Computed values

Formula; Case; Functional; Remark; Average adsorption energy per adsorbate at a coverage of 5.1 nm⁻² (negative if bound) [eV]
NH3* on Si-terminated IrSi(011) (axis setting b < a < c); 1.57 nm² cell; rev-vdW-DF2; "not checked against measurements; the program warned about an electronic state"; -0.78